Relaxed structures from a DFT study of interstitial O at the C core of the basal 30° Shockley partial in SiC (P63mc)

They can include metastable forms and reference structures, such as a clean host or a free molecule. Learned potentials proposed many of the starting structures, and made any amorphous part.

The defect in the dipole's cell (C448OSi448, charge -1, net moment 1 μB), relaxed in r2SCAN:
897
Lattice="19.1785 -20.1684 -0.681 18.2296 20.1684 0.7312 0 0 12.3107" pbc="T T T"
C 19.059 -2.835 0.144
Si 20.821 -2.2 0.123
C 15.411 -0.331 0.054
C 17.264 -17.957 0.198
Si 20.827 -17.331 0.206
C 20.901 -5.354 0.236
Si 19.108 -4.729 0.22
C 13.755 -2.864 0.245
C 24.435 -2.801 0.181
Si 15.496 -2.221 0.168
Si 26.209 -2.137 0.195
C 15.548 -15.435 0.288
C 20.881 -15.44 0.257
Si 19.109 -14.808 0.265
C 19.138 -12.913 0.293
C 24.499 -12.927 0.321
Si 15.583 -12.287 0.324
Si 20.923 -12.289 0.294
C 15.593 -10.405 0.322
C 20.932 -10.398 0.303
Si 17.369 -9.772 0.3
Si 22.714 -9.764 0.325
C 12.034 -7.891 0.35
C 17.365 -7.881 0.279
C 22.708 -7.862 0.317
Si 15.584 -7.26 0.291
Si 20.92 -7.245 0.281
C 15.57 -5.378 0.258
Si 13.787 -4.754 0.295
Si 24.475 -4.697 0.276
C 13.804 -12.903 0.363
C 10.257 -10.388 0.426
C 26.288 -10.406 0.388
Si 12.036 -9.769 0.372
Si 10.255 -7.27 0.413
Si 26.286 -7.214 0.394
C 10.256 -5.406 0.417
C 26.282 -5.301 0.359
Si 10.213 -2.075 0.419
Si 28.071 -9.773 0.454
C 28.067 -7.859 0.48
Si 8.5 -4.743 0.511
Si 29.895 -4.701 0.546
C 31.672 -5.353 0.6
C 8.488 -2.866 0.584
C 29.939 -2.803 0.606
C 3.213 -2.843 0.681
Si 4.994 -2.216 0.673
Si 31.752 -2.193 0.694
C 5.053 -0.321 0.776
C 31.877 -0.298 0.842
Si 3.312 0.314 0.791
Si 35.415 0.321 0.846
Si 8.604 0.222 0.911
Si 30.14 0.344 0.913
C 3.414 2.206 0.889
C 8.835 2.103 1.04
C 30.2 2.242 1.027
Si 7.037 2.782 0.97
Si 33.735 2.846 0.965
C 7.084 4.682 1.014
Si 5.299 5.336 0.977
Si 7.111 7.856 1.048
Si 28.479 2.973 1.142
Si 10.693 5.284 1.131
Si 32.014 5.376 1.07
C 10.688 7.205 1.13
C 28.489 4.828 1.163
Si 26.709 5.424 1.239
C 26.708 7.3 1.231
Si 12.471 7.846 1.208
Si 28.487 7.909 1.172
C 12.464 9.749 1.218
Si 24.928 10.407 1.229
C 24.929 12.287 1.226
C 25 2.253 1.313
Si 12.517 2.771 1.345
C 12.494 4.676 1.256
C 23.183 4.754 1.319
Si 16.076 5.346 1.322
Si 21.405 5.374 1.339
C 16.053 7.244 1.282
C 21.385 7.266 1.308
Si 17.828 7.875 1.303
Si 23.154 7.9 1.284
C 17.818 9.764 1.294
C 23.15 9.779 1.268
Si 14.248 10.386 1.263
Si 19.597 10.4 1.295
C 14.252 12.288 1.286
C 19.603 12.293 1.305
Si 12.472 12.92 1.251
Si 17.827 12.914 1.313
Si 23.16 12.915 1.275
C 17.85 14.804 1.347
C 23.173 14.796 1.31
Si 16.08 15.437 1.345
Si 21.41 15.434 1.348
Si 25.075 0.353 1.434
C 14.34 2.184 1.407
C 19.71 2.216 1.421
Si 17.919 2.835 1.417
Si 23.225 2.866 1.368
C 17.867 4.725 1.353
C 16.128 17.333 1.408
Si 17.918 17.963 1.428
O 9.914 -0.607 1.499
C 23.346 -0.297 1.521
Si 19.811 0.32 1.524
C 17.994 19.859 1.507
C 12.667 -0.362 1.622
C 18.066 -0.323 1.558
Si 14.448 0.285 1.56
C 19.921 -17.957 1.731
Si 18.16 -17.328 1.746
C 16.402 -2.848 1.711
C 21.735 -2.823 1.686
Si 18.154 -2.211 1.67
Si 23.503 -2.182 1.684
C 18.21 -15.438 1.798
Si 16.442 -14.804 1.826
Si 21.783 -14.809 1.806
C 21.813 -12.912 1.833
Si 18.249 -12.289 1.836
C 18.26 -10.402 1.838
Si 20.038 -9.768 1.838
C 14.699 -7.885 1.84
C 20.033 -7.872 1.822
Si 18.249 -7.253 1.811
C 18.231 -5.366 1.771
C 23.585 -5.336 1.817
Si 16.445 -4.739 1.779
Si 21.785 -4.719 1.769
C 27.208 -2.722 1.815
Si 12.826 -2.246 1.775
C 16.468 -12.913 1.855
Si 12.922 -12.272 1.913
Si 23.604 -12.294 1.856
C 12.928 -10.397 1.903
C 23.609 -10.397 1.872
Si 14.703 -9.771 1.863
Si 25.394 -9.762 1.917
C 25.389 -7.85 1.922
Si 12.918 -7.264 1.875
Si 23.599 -7.232 1.861
C 12.907 -5.39 1.853
Si 11.128 -4.746 1.93
Si 27.192 -4.656 1.904
C 11.094 -2.867 1.945
Si 9.364 -9.767 1.973
C 9.362 -7.894 1.958
Si 7.592 -7.261 2.023
Si 28.966 -7.227 2.036
C 7.598 -5.388 2.049
C 28.976 -5.32 2.053
Si 5.835 -4.744 2.118
Si 29.051 -2.16 2.146
Si 32.58 -4.724 2.164
C 5.845 -2.858 2.193
C 32.629 -2.827 2.232
Si 2.341 -2.207 2.232
Si 7.619 -2.229 2.16
Si 34.428 -2.202 2.274
C 2.405 -0.311 2.313
Si 0.657 0.32 2.329
Si 27.635 0.551 2.347
C 7.594 -0.339 2.358
C 34.515 -0.307 2.374
Si 5.904 0.307 2.359
Si 32.759 0.329 2.407
C 29.273 -0.294 2.457
C 6.083 2.195 2.475
C 32.841 2.219 2.5
Si 4.32 2.835 2.45
C 4.379 4.725 2.5
Si 9.77 2.722 2.644
Si 31.09 2.862 2.568
C 9.786 4.645 2.641
C 31.122 4.75 2.615
Si 7.997 5.306 2.574
C 8.005 7.22 2.593
C 27.62 2.37 2.705
Si 29.368 5.421 2.694
C 29.375 7.297 2.702
Si 9.792 7.843 2.659
C 9.787 9.752 2.683
Si 11.569 10.388 2.748
Si 25.852 2.92 2.823
C 25.827 4.793 2.796
Si 13.392 5.321 2.796
Si 24.054 5.4 2.842
C 13.374 7.226 2.761
C 18.722 7.255 2.848
C 24.043 7.284 2.82
Si 15.153 7.862 2.809
Si 20.494 7.886 2.845
Si 25.817 7.908 2.777
C 15.143 9.756 2.808
C 20.486 9.771 2.831
C 25.815 9.781 2.759
Si 16.925 10.392 2.831
Si 22.263 10.406 2.812
C 11.569 12.297 2.775
C 16.931 12.29 2.847
C 22.267 12.293 2.816
Si 15.152 12.913 2.835
Si 20.495 12.916 2.845
C 11.593 2.124 2.881
C 22.36 2.231 2.925
Si 15.237 2.816 2.935
Si 20.579 2.848 2.945
C 15.191 4.709 2.86
C 20.529 4.737 2.889
Si 18.746 5.36 2.884
C 15.176 14.806 2.868
C 20.514 14.802 2.88
Si 18.747 15.436 2.897
C 26.056 -0.247 2.988
Si 22.45 0.335 3.04
C 17.04 2.204 2.963
C 18.788 17.33 2.957
C 15.406 -0.338 3.099
C 20.706 -0.312 3.082
Si 17.149 0.307 3.068
C 19.058 -2.836 3.224
Si 15.495 -2.226 3.235
Si 20.819 -2.2 3.203
Si 11.729 0.222 3.223
C 17.263 -17.956 3.276
Si 20.821 -17.328 3.285
C 20.878 -15.437 3.336
Si 19.107 -14.807 3.343
C 15.57 -5.379 3.334
C 20.9 -5.355 3.315
Si 19.108 -4.73 3.298
C 13.754 -2.871 3.307
C 24.451 -2.788 3.257
Si 26.237 -2.118 3.279
C 15.549 -15.434 3.365
C 13.804 -12.903 3.441
C 19.137 -12.912 3.371
C 24.496 -12.922 3.399
Si 15.583 -12.287 3.401
Si 20.922 -12.288 3.373
C 15.593 -10.405 3.397
C 20.931 -10.398 3.381
Si 12.036 -9.771 3.448
Si 17.369 -9.772 3.377
Si 22.714 -9.764 3.404
C 12.034 -7.893 3.426
C 17.365 -7.881 3.356
C 22.707 -7.863 3.395
Si 15.585 -7.261 3.368
Si 20.92 -7.245 3.359
C 26.284 -5.301 3.435
Si 13.787 -4.758 3.366
Si 24.481 -4.691 3.353
C 10.256 -10.388 3.503
C 26.287 -10.405 3.466
Si 28.071 -9.772 3.532
Si 10.253 -7.279 3.48
Si 26.286 -7.214 3.47
C 10.249 -5.414 3.483
C 28.068 -7.858 3.557
Si 8.48 -4.775 3.586
Si 29.893 -4.702 3.628
Si 10.23 -2.298 3.565
C 31.672 -5.353 3.679
C 8.468 -2.903 3.659
C 29.935 -2.805 3.696
Si 4.977 -2.216 3.749
C 3.202 -2.845 3.759
Si 31.747 -2.188 3.779
C 5.006 -0.322 3.864
C 31.857 -0.294 3.938
Si 3.283 0.317 3.876
Si 8.541 0.253 3.897
Si 35.416 0.321 3.925
Si 30.1 0.352 4.008
C 3.405 2.209 3.969
Si 7.019 2.804 4.045
Si 33.735 2.847 4.043
C 8.793 2.139 4.111
C 30.203 2.24 4.111
C 7.073 4.698 4.09
Si 5.293 5.345 4.054
Si 32.015 5.376 4.148
Si 7.11 7.858 4.125
C 10.184 -0.503 4.194
Si 28.473 2.93 4.229
C 28.485 4.804 4.244
Si 10.698 5.291 4.204
C 10.69 7.209 4.207
Si 28.486 7.911 4.249
C 12.5 4.679 4.324
Si 26.711 5.418 4.318
C 26.709 7.297 4.309
Si 12.472 7.848 4.284
C 12.464 9.751 4.295
C 23.15 9.779 4.345
Si 14.248 10.387 4.341
Si 24.928 10.407 4.305
C 24.929 12.287 4.301
Si 12.472 12.92 4.329
C 25 2.263 4.387
Si 12.53 2.778 4.406
Si 23.226 2.867 4.442
C 17.866 4.724 4.429
C 23.183 4.755 4.396
Si 16.075 5.344 4.398
Si 21.405 5.375 4.416
C 16.052 7.243 4.359
C 21.384 7.266 4.385
Si 17.827 7.874 4.38
Si 23.154 7.9 4.361
C 17.818 9.764 4.371
Si 19.597 10.399 4.373
C 14.253 12.289 4.363
C 19.603 12.292 4.383
Si 17.827 12.914 4.392
Si 23.159 12.913 4.352
C 17.85 14.804 4.426
C 23.17 14.793 4.386
Si 16.08 15.437 4.423
Si 21.407 15.432 4.425
Si 25.115 0.37 4.495
C 14.357 2.186 4.478
C 19.708 2.215 4.498
Si 17.917 2.833 4.493
C 16.128 17.332 4.486
Si 17.917 17.963 4.507
C 18.05 -0.322 4.633
C 23.368 -0.289 4.581
Si 14.525 0.288 4.624
Si 19.802 0.319 4.601
C 17.993 19.859 4.589
Si 18.149 -2.211 4.747
C 12.832 -0.373 4.688
C 19.921 -17.958 4.812
Si 18.159 -17.328 4.826
C 18.228 -5.366 4.849
Si 21.787 -4.717 4.846
C 16.395 -2.846 4.788
C 21.739 -2.821 4.761
Si 12.87 -2.265 4.848
Si 23.509 -2.174 4.756
C 18.209 -15.438 4.877
Si 16.441 -14.804 4.905
Si 21.784 -14.81 4.884
C 16.468 -12.912 4.933
C 21.814 -12.912 4.911
Si 18.249 -12.289 4.914
Si 23.604 -12.295 4.935
C 18.259 -10.402 4.917
Si 14.707 -9.776 4.941
Si 20.038 -9.768 4.917
C 14.707 -7.895 4.917
C 20.032 -7.873 4.9
Si 18.248 -7.253 4.889
Si 23.599 -7.232 4.937
C 12.93 -5.42 4.93
C 23.586 -5.336 4.891
Si 16.441 -4.739 4.856
C 27.199 -2.732 4.896
Si 12.923 -12.272 4.99
C 12.929 -10.397 4.981
C 23.61 -10.397 4.951
Si 25.394 -9.762 4.995
C 9.364 -7.891 5.036
C 25.39 -7.849 4.999
Si 12.93 -7.284 4.952
Si 11.154 -4.832 5.004
Si 27.189 -4.66 4.982
C 11.163 -3.006 5.001
Si 9.366 -9.767 5.051
Si 7.59 -7.27 5.102
Si 28.965 -7.229 5.114
C 7.591 -5.399 5.13
C 28.973 -5.324 5.132
Si 5.83 -4.751 5.194
Si 32.582 -4.726 5.241
Si 7.602 -2.247 5.222
Si 29.022 -2.149 5.225
C 5.837 -2.865 5.263
C 32.634 -2.83 5.308
Si 2.342 -2.208 5.314
Si 34.431 -2.202 5.351
C 7.592 -0.358 5.365
C 2.404 -0.312 5.406
Si 0.655 0.319 5.415
Si 5.907 0.302 5.412
C 29.161 -0.263 5.518
C 34.523 -0.307 5.45
Si 32.771 0.33 5.477
Si 4.322 2.832 5.528
C 6.087 2.19 5.55
C 32.845 2.22 5.578
Si 31.094 2.864 5.642
C 4.381 4.723 5.578
Si 8.001 5.306 5.648
Si 9.793 2.73 5.697
C 9.794 4.649 5.712
C 31.124 4.752 5.692
C 8.007 7.22 5.67
Si 9.793 7.844 5.736
C 27.591 2.373 5.778
Si 29.37 5.423 5.763
C 13.374 7.226 5.838
C 29.376 7.298 5.777
C 9.787 9.752 5.761
C 25.816 9.782 5.836
Si 11.569 10.388 5.825
C 10.237 -0.519 5.915
C 11.638 2.148 5.941
Si 25.838 2.93 5.898
C 15.191 4.71 5.939
C 25.822 4.799 5.876
Si 13.392 5.32 5.872
Si 24.051 5.403 5.92
C 18.722 7.255 5.925
C 24.042 7.286 5.898
Si 15.153 7.862 5.887
Si 20.494 7.885 5.923
Si 25.817 7.908 5.853
C 15.143 9.756 5.885
C 20.486 9.771 5.909
Si 16.925 10.392 5.909
Si 22.263 10.406 5.89
C 11.569 12.297 5.853
C 16.931 12.289 5.925
C 22.268 12.293 5.895
Si 15.153 12.912 5.913
Si 20.496 12.916 5.924
C 15.178 14.805 5.946
C 25.95 -0.285 6.044
C 17.042 2.205 6.043
C 22.364 2.231 6.002
Si 15.238 2.817 6.012
Si 20.581 2.847 6.022
C 20.53 4.736 5.966
Si 18.746 5.36 5.961
C 20.515 14.802 5.959
Si 18.748 15.436 5.976
C 18.788 17.33 6.038
Si 22.461 0.336 6.106
Si 27.59 0.555 6.142
C 15.409 -0.334 6.2
C 20.715 -0.312 6.153
Si 11.875 0.254 6.154
Si 17.153 0.308 6.16
C 19.06 -2.835 6.298
C 24.435 -2.801 6.336
Si 15.498 -2.223 6.32
Si 20.822 -2.2 6.278
C 17.263 -17.957 6.356
Si 20.828 -17.332 6.364
C 15.548 -15.434 6.444
C 20.882 -15.441 6.413
Si 19.109 -14.809 6.421
C 19.138 -12.913 6.448
C 17.365 -7.881 6.435
Si 15.584 -7.261 6.446
Si 20.92 -7.245 6.437
C 15.569 -5.379 6.413
C 20.901 -5.355 6.392
Si 13.787 -4.759 6.448
Si 19.109 -4.73 6.375
Si 24.475 -4.697 6.431
C 13.754 -2.87 6.396
Si 26.209 -2.137 6.35
C 13.804 -12.903 6.519
C 24.5 -12.928 6.476
Si 15.583 -12.288 6.48
Si 20.924 -12.29 6.451
C 15.593 -10.405 6.478
C 20.932 -10.399 6.459
C 26.288 -10.406 6.544
Si 12.037 -9.772 6.528
Si 17.369 -9.772 6.456
Si 22.714 -9.764 6.482
C 12.035 -7.894 6.505
C 22.708 -7.862 6.473
Si 26.286 -7.214 6.549
C 26.282 -5.301 6.514
Si 10.257 -2.326 6.481
C 10.257 -10.389 6.581
Si 28.071 -9.773 6.61
C 28.067 -7.859 6.635
Si 10.254 -7.284 6.567
C 10.251 -5.42 6.567
Si 8.483 -4.782 6.658
Si 29.895 -4.701 6.701
C 8.489 -2.907 6.708
C 31.672 -5.353 6.756
C 3.214 -2.844 6.838
C 29.939 -2.803 6.761
Si 4.995 -2.22 6.829
Si 31.751 -2.193 6.85
Si 8.664 0.237 6.792
C 5.053 -0.326 6.944
C 31.877 -0.298 6.997
Si 3.312 0.312 6.959
Si 35.414 0.321 7.006
C 3.415 2.204 7.048
Si 30.14 0.344 7.068
Si 7.048 2.782 7.113
Si 33.735 2.846 7.122
Si 5.301 5.335 7.13
C 8.847 2.111 7.165
C 30.2 2.242 7.183
C 7.088 4.683 7.164
Si 32.014 5.376 7.226
Si 7.111 7.856 7.203
Si 28.479 2.973 7.298
C 28.489 4.829 7.318
Si 10.698 5.29 7.283
C 10.689 7.208 7.285
Si 28.487 7.908 7.327
C 12.501 4.684 7.406
Si 26.709 5.424 7.395
C 16.052 7.244 7.436
C 26.707 7.3 7.387
Si 12.472 7.847 7.362
Si 23.154 7.9 7.439
C 12.464 9.75 7.373
C 17.818 9.764 7.449
C 23.15 9.779 7.423
Si 14.248 10.386 7.419
Si 24.928 10.405 7.384
C 14.253 12.288 7.441
C 24.93 12.284 7.382
Si 12.472 12.92 7.407
Si 23.16 12.913 7.431
C 25 2.253 7.469
Si 12.533 2.785 7.487
Si 23.225 2.866 7.523
C 17.867 4.726 7.507
C 23.183 4.754 7.475
Si 16.077 5.347 7.475
Si 21.404 5.374 7.494
C 21.384 7.266 7.464
Si 17.828 7.875 7.458
Si 19.597 10.399 7.451
C 19.603 12.292 7.462
Si 17.827 12.914 7.47
C 17.851 14.804 7.504
C 23.173 14.794 7.467
Si 16.08 15.437 7.502
Si 21.41 15.433 7.504
Si 25.075 0.353 7.589
C 14.353 2.188 7.559
C 19.712 2.216 7.575
Si 17.922 2.836 7.57
C 16.127 17.332 7.565
Si 17.917 17.963 7.587
C 18.072 -0.322 7.707
C 23.346 -0.297 7.676
Si 14.48 0.292 7.711
Si 19.814 0.32 7.676
C 17.991 19.859 7.672
C 21.735 -2.823 7.841
Si 18.157 -2.211 7.823
Si 23.503 -2.182 7.839
C 12.715 -0.36 7.769
C 19.926 -17.96 7.889
Si 18.163 -17.33 7.903
C 18.231 -5.366 7.926
Si 16.445 -4.74 7.934
Si 21.785 -4.719 7.925
C 16.405 -2.848 7.862
Si 12.845 -2.246 7.926
C 18.212 -15.44 7.955
Si 16.443 -14.805 7.982
Si 21.791 -14.817 7.961
C 16.469 -12.914 8.011
C 21.817 -12.917 7.988
Si 18.25 -12.29 7.992
Si 23.606 -12.297 8.012
C 18.26 -10.403 7.994
C 23.61 -10.399 8.028
Si 14.703 -9.771 8.019
Si 20.039 -9.768 7.994
C 14.699 -7.885 7.995
C 20.033 -7.873 7.977
Si 12.918 -7.268 8.031
Si 18.249 -7.253 7.966
Si 23.599 -7.232 8.016
C 12.906 -5.389 8.008
C 23.585 -5.336 7.972
C 27.208 -2.723 7.971
Si 12.922 -12.273 8.069
C 12.928 -10.398 8.059
Si 9.365 -9.769 8.13
Si 25.394 -9.764 8.073
C 9.364 -7.895 8.116
C 25.389 -7.85 8.077
Si 11.126 -4.77 8.083
Si 27.192 -4.656 8.059
C 11.093 -2.869 8.066
Si 7.592 -7.27 8.181
Si 28.966 -7.228 8.192
C 7.6 -5.398 8.209
C 28.976 -5.32 8.209
Si 5.842 -4.747 8.273
Si 32.58 -4.725 8.32
C 5.875 -2.856 8.338
Si 7.666 -2.256 8.294
Si 29.051 -2.16 8.301
C 32.629 -2.827 8.388
Si 2.349 -2.208 8.391
Si 34.427 -2.202 8.43
C 7.8 -0.366 8.392
C 2.42 -0.314 8.48
C 34.513 -0.307 8.531
Si 0.666 0.318 8.492
Si 6.022 0.285 8.464
Si 27.635 0.551 8.503
C 29.272 -0.294 8.612
Si 32.757 0.329 8.564
C 6.122 2.175 8.622
Si 4.343 2.818 8.602
C 32.84 2.219 8.656
Si 31.089 2.862 8.724
C 4.391 4.712 8.654
Si 8.002 5.301 8.726
C 8.007 7.216 8.748
Si 9.791 2.716 8.783
C 9.793 4.639 8.79
C 31.122 4.75 8.771
Si 29.368 5.421 8.85
Si 9.793 7.842 8.815
C 9.787 9.75 8.839
C 27.619 2.37 8.86
C 13.375 7.228 8.916
C 29.375 7.297 8.858
Si 25.817 7.908 8.932
C 25.815 9.781 8.915
Si 11.569 10.387 8.903
C 11.569 12.297 8.93
C 11.629 2.141 9.022
Si 25.852 2.92 8.978
C 15.193 4.713 9.015
C 20.529 4.737 9.044
C 25.827 4.793 8.952
Si 13.394 5.324 8.951
Si 18.745 5.36 9.04
Si 24.054 5.4 8.998
C 18.721 7.255 9.003
C 24.043 7.284 8.976
Si 15.153 7.862 8.965
Si 20.494 7.885 9.001
C 15.143 9.756 8.963
C 20.486 9.771 8.987
Si 16.925 10.392 8.986
Si 22.263 10.406 8.968
C 16.931 12.29 9.003
C 22.269 12.294 8.973
Si 15.152 12.913 8.99
Si 20.497 12.917 9.002
C 15.176 14.805 9.024
C 20.517 14.803 9.037
C 26.056 -0.247 9.143
C 17.047 2.206 9.118
C 22.36 2.231 9.081
Si 15.245 2.822 9.089
Si 20.579 2.848 9.101
Si 18.75 15.436 9.053
C 18.793 17.33 9.114
C 15.433 -0.334 9.248
C 20.706 -0.311 9.237
Si 17.167 0.309 9.221
Si 22.45 0.336 9.195
Si 11.857 0.254 9.325
C 17.264 -17.957 9.432
Si 20.836 -17.336 9.44
C 19.057 -2.835 9.379
C 24.451 -2.788 9.412
Si 15.502 -2.223 9.388
Si 20.819 -2.199 9.358
Si 26.237 -2.118 9.434
C 15.549 -15.435 9.521
C 20.886 -15.444 9.49
Si 19.112 -14.811 9.498
C 19.14 -12.915 9.526
Si 20.925 -12.291 9.528
C 20.932 -10.4 9.536
Si 17.369 -9.772 9.533
C 17.365 -7.881 9.511
Si 15.585 -7.261 9.524
Si 20.92 -7.245 9.515
C 15.57 -5.378 9.488
C 20.9 -5.355 9.47
Si 13.787 -4.757 9.525
Si 19.108 -4.729 9.453
Si 24.481 -4.691 9.508
C 13.761 -2.87 9.455
C 13.805 -12.904 9.596
C 24.499 -12.928 9.554
Si 15.584 -12.288 9.556
C 15.593 -10.405 9.553
C 26.288 -10.407 9.622
Si 12.037 -9.77 9.605
Si 22.714 -9.765 9.559
C 12.036 -7.892 9.583
C 22.707 -7.864 9.55
Si 10.256 -7.275 9.64
Si 26.286 -7.214 9.626
C 10.256 -5.408 9.645
C 26.284 -5.301 9.59
C 10.257 -10.387 9.66
Si 28.071 -9.773 9.687
C 28.067 -7.859 9.712
Si 8.484 -4.782 9.749
Si 10.263 -2.361 9.698
C 31.671 -5.353 9.834
Si 29.893 -4.702 9.784
C 8.486 -2.911 9.816
C 3.224 -2.841 9.912
C 29.934 -2.805 9.851
Si 5.013 -2.219 9.902
Si 31.746 -2.189 9.934
C 10.299 -0.53 10.047
C 5.11 -0.325 9.998
Si 8.633 0.244 10.02
Si 3.344 0.309 10.022
C 31.856 -0.294 10.094
Si 35.417 0.321 10.08
C 3.428 2.2 10.122
Si 30.1 0.352 10.163
Si 7.047 2.789 10.198
Si 33.735 2.846 10.198
C 7.085 4.686 10.244
Si 5.301 5.336 10.209
C 8.83 2.123 10.256
C 30.202 2.24 10.267
Si 32.016 5.376 10.303
Si 7.112 7.854 10.281
Si 28.473 2.93 10.384
C 28.485 4.804 10.4
Si 10.696 5.282 10.364
C 10.688 7.203 10.363
Si 12.471 7.845 10.441
Si 28.486 7.911 10.405
C 25 2.263 10.543
C 12.503 4.683 10.482
Si 26.711 5.418 10.473
C 16.052 7.243 10.515
C 21.384 7.266 10.541
C 26.709 7.297 10.464
Si 17.827 7.874 10.536
Si 23.154 7.9 10.517
C 12.464 9.748 10.451
C 17.818 9.764 10.527
C 23.151 9.78 10.501
Si 14.248 10.385 10.496
Si 19.597 10.399 10.528
Si 24.928 10.407 10.463
C 14.252 12.288 10.519
C 19.603 12.292 10.539
C 24.932 12.288 10.461
Si 12.472 12.919 10.485
Si 17.827 12.914 10.547
Si 23.162 12.915 10.508
C 23.178 14.797 10.543
C 14.369 2.194 10.633
Si 12.541 2.787 10.564
Si 23.226 2.867 10.598
C 17.865 4.725 10.586
C 23.183 4.755 10.552
Si 16.075 5.345 10.556
Si 21.405 5.375 10.571
C 17.851 14.804 10.581
Si 16.08 15.436 10.578
Si 21.415 15.435 10.581
C 16.129 17.332 10.641
C 23.367 -0.289 10.737
Si 25.115 0.37 10.65
C 19.709 2.216 10.655
Si 17.918 2.834 10.651
Si 17.919 17.963 10.662
C 17.995 19.858 10.744
C 12.893 -0.356 10.812
C 18.053 -0.32 10.793
Si 14.567 0.299 10.775
Si 19.804 0.32 10.759
C 16.394 -2.844 10.944
C 21.739 -2.821 10.916
Si 18.149 -2.21 10.903
Si 23.508 -2.174 10.911
C 19.927 -17.96 10.964
Si 18.163 -17.33 10.979
C 18.211 -15.44 11.031
Si 21.789 -14.814 11.04
Si 18.248 -7.253 11.044
C 18.228 -5.365 11.004
C 23.586 -5.336 11.046
Si 16.441 -4.738 11.012
Si 21.787 -4.717 11.001
Si 12.874 -2.26 11.001
Si 16.443 -14.805 11.06
C 16.469 -12.913 11.088
C 21.816 -12.916 11.066
Si 12.923 -12.272 11.145
Si 18.25 -12.29 11.069
Si 23.606 -12.297 11.09
C 12.929 -10.396 11.137
C 18.26 -10.403 11.071
C 23.61 -10.398 11.105
Si 14.707 -9.775 11.097
Si 20.038 -9.768 11.071
C 14.708 -7.894 11.073
C 20.032 -7.873 11.055
Si 12.93 -7.279 11.109
Si 23.599 -7.232 11.092
C 12.932 -5.417 11.087
Si 27.189 -4.66 11.138
C 27.198 -2.733 11.052
Si 9.367 -9.763 11.208
Si 25.394 -9.763 11.15
C 9.367 -7.886 11.194
C 25.389 -7.85 11.154
Si 11.159 -4.8 11.178
C 11.176 -2.982 11.172
Si 7.594 -7.263 11.263
Si 28.965 -7.229 11.27
C 7.6 -5.39 11.296
C 28.973 -5.324 11.287
Si 5.84 -4.744 11.354
Si 32.582 -4.726 11.396
C 5.858 -2.857 11.423
Si 7.639 -2.241 11.395
Si 29.022 -2.149 11.38
C 32.634 -2.83 11.463
Si 2.352 -2.208 11.464
Si 34.431 -2.202 11.506
C 2.427 -0.312 11.542
C 10.421 -0.585 11.551
C 7.722 -0.352 11.562
C 34.522 -0.307 11.604
Si 0.668 0.317 11.561
Si 5.985 0.295 11.582
Si 32.77 0.33 11.632
C 29.161 -0.263 11.673
C 6.109 2.184 11.706
C 32.844 2.22 11.732
Si 4.337 2.824 11.683
C 4.388 4.716 11.733
Si 31.093 2.864 11.798
C 31.124 4.752 11.847
Si 8.002 5.299 11.806
C 8.007 7.215 11.826
C 27.591 2.373 11.933
Si 9.788 2.7 11.866
C 9.791 4.632 11.873
Si 29.37 5.423 11.918
C 29.376 7.298 11.932
Si 9.792 7.841 11.892
C 9.787 9.75 11.916
C 25.822 4.8 12.031
Si 13.39 5.318 12.034
C 13.373 7.224 11.996
Si 15.152 7.861 12.043
Si 25.818 7.909 12.009
C 15.143 9.756 12.041
C 25.817 9.783 11.993
Si 11.569 10.387 11.981
Si 22.263 10.407 12.045
C 11.569 12.296 12.008
C 22.268 12.294 12.05
C 11.636 2.153 12.097
Si 25.837 2.93 12.053
C 15.19 4.711 12.098
C 20.53 4.737 12.122
Si 18.746 5.36 12.117
Si 24.051 5.403 12.075
C 18.722 7.255 12.081
C 24.042 7.287 12.053
Si 20.494 7.886 12.078
C 20.487 9.772 12.065
Si 16.925 10.392 12.064
C 16.931 12.289 12.08
Si 15.152 12.912 12.068
Si 20.497 12.917 12.078
C 15.177 14.805 12.101
C 20.517 14.804 12.113
Si 18.75 15.437 12.13
C 25.95 -0.285 12.2
C 17.041 2.206 12.202
C 22.363 2.231 12.158
Si 15.236 2.819 12.174
Si 20.581 2.847 12.178
C 18.794 17.331 12.19
C 20.714 -0.311 12.311
Si 11.884 0.264 12.257
Si 17.153 0.309 12.323
Si 22.461 0.336 12.263
Si 27.59 0.555 12.297
